CdIn₂GeO₆ (R3̄, rhombohedral); DFT-r2SCAN; K_0: 153 GPa
InGaSe2 (R-3m); DFT-r2SCAN; a: 4.049 Å; volumetric mass density: 5.974 g/cc; average distance from each atom to its closest neighbor: 2.847 Å
InAlPSb (Pmc21); DFT-HSE06 (remark: doubtful: it includes the strain energy of another functional's geometry); formation energy per atom: -0.32 eV/atom
Ga2BP3 (P3m1); DFT (LDA); direction-averaged hole mass m_h (harmonic mean): 0.242 mₑ; polycrystalline shear modulus in the Voigt-Reuss-Hill approximation: 68.40 GPa; Young's modulus (Voigt–Reuss–Hill average): 168.9 GPa; C11: 193.3 GPa; C12: 57.25 GPa
Ba2AgAuO4 (C2/m), +3.38% shear strain between [100] and [001]; DFT-r2SCAN; energy difference ΔE with respect to the unstrained lattice: 2.217 meV/atom; σ_shear: 1.172 GPa
InGa2NAs2 (Cm); DFT-PBEsol; electronic DOS in a window of about ±0.2 eV centered on the Fermi energy: 0.091 states/eV per atom; polycrystalline shear modulus in the Voigt-Reuss-Hill approximation: 41.27 GPa; Young's modulus (Voigt–Reuss–Hill average): 106.0 GPa; Poisson's ratio (Voigt–Reuss–Hill average): 0.284; Vickers hardness H_V from an empirical formula: 6.232 GPa; longitudinal sound speed in the polycrystalline material: 4.830 km s⁻¹
Mg2AgPtSb2 (P-4m2); DFT-r2SCAN; volume per atom: 21.8 A^3/atom
CsRb₂KS₂ (P4̄m2, tetragonal); BLYP; mean high-frequency relative permittivity: 3.180; n_avg (long-wavelength limit, mean over directions): 1.783; double refraction (n_e − n_o): 0.001
ZnIn₄N₄S (R3m, rhombohedral), (0001)-plane biaxial strain: -2%; PET-OMAD-S (machine-learned potential); volume per atom: 15.8 A^3/atom
Au₂P₂Se₃S (Cm, monoclinic); r²SCAN+D3(BJ); volumetric mass density: 6.328 g/cc; average distance from each atom to its closest neighbor: 2.210 Å; a: 10.78 Å; b lattice parameter: 6.707 Å; unit-cell parameter c: 6.178 Å; angle between the a and c axes of the conventional cell: 121.6 deg
Cd₃Hg₂S₄Te (Imm2, orthorhombic), pressure: 1 GPa; r²SCAN+D4; computed E_g^dir: 0.332 eV
In₅AlAs₃P₃ (P3m1, trigonal); r²SCAN+rVV10; direction-averaged hole mass m_h (harmonic mean): 0.138 mₑ
GaGeO3 (P-31m), -1.2% uniaxial strain along [11-20]; DFT (LDA); energy difference ΔE with respect to the unstrained lattice: 1.248 meV/atom; uniaxial stress (tension positive): -2.726 GPa
Ca4NPSe (Cmcm); DFT-PBEsol (remark: doubtful); mean high-frequency relative permittivity: 7.525; n_avg (long-wavelength limit, mean over directions): 2.743
LaRu₂SiP (I4mm, tetragonal); AM05; electronic DOS in a window of about ±0.2 eV centered on the Fermi energy: 0.437 states/eV per atom
Be₂HgZnSe₄ (Cm, monoclinic), strained +5.4% in shear between [100] and [010]; MACE-MPA-0 (machine-learned potential); energy difference ΔE with respect to the unstrained lattice: 4.586 meV/atom; σ_shear: 1.234 GPa